{"compound": "polar o-phase (Pca21) HfO2 (100) film with 6 layers of metal ions and vacuum on both sides", "system": "spontaneous polarization along c, 1×2 cell, bare surfaces, co-doped with 1 La (on Hf) and 1 F (on O) per 51 Å², dopants in the subsurface (second) cation plane", "method": "PBEsol on r²SCAN+rVV10 geometries", "remark": "the same calculation in r2SCAN+rVV10 missed its lab check", "relative energy of La at this site vs. the film center (negative if more stable here) [eV per La]": -0.317}
{"compound": "free-standing (101) slab of tetragonal (P42/nmc) Hf0.5Zr0.5O2 with 6 cation layers", "system": "indexed on a 3.6 × 3.6 × 5.2 Å cell, Hf and Zr in alternate planes, with 2 H2O taken up on each face, doped with 1 La for Hf and 1 interstitial H per 45 Å² cell, dopants in the outermost cation layer at the face with the higher vacuum level before doping", "method": "LDA on r²SCAN+rVV10 geometries", "remark": "the same calculation in r2SCAN+rVV10 missed its lab check", "relative energy of La at this site vs. the film center (negative if more stable here) [eV per La]": -2.045}